DFT results

compound & space group & method & enthalpy of formation [eV per atom] & observed \\
\hline
Ga$_2$InLaO$_6$ & No. 15 & r2SCAN & -2.48 & - \\
AgCrVO4 & P21/m & r²SCAN+U & -1.97 & - \\
AlGa$_2$InO$_6$ & No. 14 & r2SCAN & -2.32 & - \\
MnSrSO$_6$ & No. 149 & r²SCAN+U & -1.94 & - \\
LuMg(NO3)5 & P1 & HSE06 & -0.90 & - \\
RuO$_7$N$_2$ & No. 100 & r²SCAN+rVV10 & -0.53 & - \\
InAlSnO4 & C2/m & r2SCAN & -2.18 & - \\
TeO$_2$ (tellurium(IV) oxide) & No. 60 & r²SCAN+D4 & -1.07 & TeO2 (P41212): formation enthalpy = -321.7 kJ/mol, or -1.111 eV/atom (298 K) \\
GaHoBr$_6$ & No. 12 & r²SCAN+rVV10 & -1.51 & - \\
NbYO$_3$ & No. 1 & r2SCAN & -3.31 & - \\
HgTe (mercuric telluride) & No. 164 & r²SCAN+rVV10 & -0.06 & HgTe (F-43m): formation enthalpy = -33.9 kJ/mol (298 K) \\
TaSnCu$_2$Te$_5$ & No. 15 & r²SCAN+rVV10 & -0.23 & - \\